{"compound": "the transition state of the gas-phase protolysis TaH2I3 + H2 → TaH3I2 + HI", "system": "singlet path", "method": "ωB97X-D3(BJ)", "length of the forming H–I bond [Å]": 1.64, "Mayer bond order (MBO) of the H–I bond being formed": 0.86}